- K5AuP2 (space group P63/mmc), (10-10) surface, ending in half a plane of K over K3AuP2: r²SCAN+rVV10 theoretical band gap energy at the crystal face 0.63 eV
- vanadyl molybdate (space group #85), (201) face, terminated by O over O (out of VO₂), VO (out of VO₂) and O: r²SCAN+rVV10 theoretical band gap energy at the crystal face 0.97 eV
- ScSrTe₄Y (space group #10), (001) face, terminated by a half-occupied layer of Sr over 2 Te: r²SCAN+rVV10 theoretical band gap energy at the crystal face 0.62 eV
- hexagonal GeSb2Te4 (space group R-3m), (10-110) surface, ending in Te over Sb: r²SCAN+rVV10 theoretical band gap energy at the crystal face 0.33 eV
- AgCu₂Se₄Ta (space group #111), (100) face, terminated by a half-occupied layer of Cu over 2 Se: r²SCAN+rVV10 theoretical band gap energy at the crystal face 1.51 eV
- tin dioxide (space group #60), (010) face, terminated by 2 O over 2 Sn: DFT-r2SCAN theoretical band gap energy at the crystal face 1.80 eV
- CrN2 (space group P63/mmc), (10-12) surface, ending in CrN2 over CrN2: DFT-r2SCAN theoretical band gap energy at the crystal face 0.00 eV
- europium perchlorate (space group #176), (11-20) face, terminated by O over 2 O, a half-occupied layer of Cl₂O₂, 2 O, Cl, 2 O and Cl: DFT-r2SCAN theoretical band gap energy at the crystal face 0.16 eV
- M'-type gadolinium tantalate, (010) face, terminated by 2 O over Gd: DFT-r2SCAN theoretical band gap energy at the crystal face 4.40 eV
- BGSe (space group #7), (010) face, terminated by a half-occupied layer of Se over BaGaSe: r²SCAN+rVV10 theoretical band gap energy at the crystal face 1.56 eV
- Ga₃Ir (space group #136), (100) face, terminated by a half-occupied layer of Ga over 2 Ga and Ir: DFT-r2SCAN theoretical band gap energy at the crystal face 0.19 eV
- Ca2Ni3O8 (space group C2/m), (110) surface, ending in O over O and Ca: r²SCAN+U theoretical band gap energy at the crystal face 0.73 eV
- vacancy-ordered double perovskite cesium tellurium bromide (space group #225), (111) face, terminated by CsBr₃ over Te: r²SCAN+rVV10 theoretical band gap energy at the crystal face 2.10 eV
- La₂O₉Si₃ (space group #12), (001) face, terminated by a half-occupied layer of O over 2 O and Si: DFT-r2SCAN theoretical band gap energy at the crystal face 4.41 eV
- ClNbO₈Pb₂Se₂ (space group #4), (001) face, terminated by Cl over Pb and O: DFT-r2SCAN theoretical band gap energy at the crystal face 2.28 eV
- IrSeSi (space group #14), (100) face, terminated by Se over Ir: DFT-r2SCAN theoretical band gap energy at the crystal face 0.86 eV
- Ga₂GeSe (space group #122), (001) face, terminated by a half-occupied layer of Ga over GeSe: DFT-r2SCAN theoretical band gap energy at the crystal face 0.84 eV
- monoclinic copper niobate, (011) face, terminated by O over O, Nb, O, NbO, 2 O, O and Nb: DFT-r2SCAN theoretical band gap energy at the crystal face 0.64 eV
- SiN2 (space group Pa-3), (100) surface, ending in N over Si: DFT-r2SCAN theoretical band gap energy at the crystal face 3.89 eV
- Mn₃O₄Rb₂ (space group #15), (110) face, terminated by Rb over O: r²SCAN+U theoretical band gap energy at the crystal face 1.13 eV
- CdSSe₄Zn₄ (space group #44), (010) face, terminated by Zn over Se, Se, Zn and CdS: DFT-r2SCAN theoretical band gap energy at the crystal face 1.75 eV
- S₃SiSn (space group #14), (010) face, terminated by Sn over S and S: r²SCAN+rVV10 theoretical band gap energy at the crystal face 2.03 eV
- GeIn₂Se₄ (space group #12), (201) face, terminated by Se over Se and In: r²SCAN+rVV10 theoretical band gap energy at the crystal face 0.27 eV
- Ag₂GeHgS₄ (space group #121), (001) face, terminated by a half-occupied layer of Ag over 2 S: DFT-r2SCAN theoretical band gap energy at the crystal face 0.55 eV